We ran HSE06 on an iron atom occupying a germanium lattice site (Fe$_{\mathrm{Ge}}$) in rutile germania (charge +1, spin 3/2, about D2h symmetry, nucleus: O with 3 Ge at 1.88 to 1.91 Å, 3.92 Å from the atom with the most spin, mean of 8 alike) and found that its isotropic part of the ¹⁷O hyperfine tensor is -0.30 MHz, its anisotropic ¹⁷O hyperfine coupling constant b (A∥ = a + 2b) is -0.30 MHz, its ¹⁷O C$_Q$ is 8.02 MHz, its quadrupole asymmetry parameter is 0.11, its net unpaired spin inside the atomic Voronoi polyhedron is 0.002 electrons and its p-orbital spin population in the atom's PAW sphere is 0.002 electrons.

When the gallium–silicon complex (Ga$_{\mathrm{In}}$–Si$_{\mathrm{In}}$) in bixbyite indium(III) oxide in Ia$\bar{3}$ (charge +1, C1 symmetry, local vibrational mode: the highest of 4 found about its light atoms, mainly a stretch of O-Si) is calculated with r2SCAN (remark: its lab check passed, but had no case like this), the harmonic wavenumber ν̃ is 819 1/cm, the harmonic frequency with the defect's ²⁸Si replaced by ³⁰Si is 812 1/cm and the ω$_{harm}$ (¹⁶O→¹⁸O, one O at 1.67 Å from defect Si) is 789 1/cm.